First-principles data

1. tetragonal Sn₂SiGeO₈ (#82): SevenNet-0+D3(BJ) (machine-learned potential) heat of formation -1.93 eV/atom